Calculated properties

compound, system, theory, remark, net Mo growth per cycle (200 °C) [atoms/nm²], net Mo growth per cycle (300 °C) [atoms/nm²], net Mo growth per cycle (400 °C) [atoms/nm²]
thermal ALD cycle Mo(PF3)6 / purge / CH3CH(CH3)OH / purge for Mo on Mo(110), "doses: 10 Pa for 2 s then 100 Pa for 10 s, with 5 s purges", a mean-field microkinetic model on rev-vdW-DF2 (worse than guessing on published processes), "this model missed its lab check; no growth of Mo, with solid MoC favoured; that may be false, as this functional puts deposition too far uphill", 0.00, 0.00, 0.00